| Crystal | Functional | Remark | log10 of the desorption rate constant in s⁻¹ at 200 °C | log10 of the desorption rate constant in s⁻¹ at 300 °C | log10 of the desorption rate constant in s⁻¹ at 400 °C |
|---|---|---|---|---|---|
| SiHCl3* on Si-terminated Mo5Si3(110) | detailed balance with unit sticking on r2SCAN+rVV10//rev-vdW-DF2 | the same calculation in rev-vdW-DF2 missed its lab check on binding energies | 12.0 | 12.6 | 12.9 |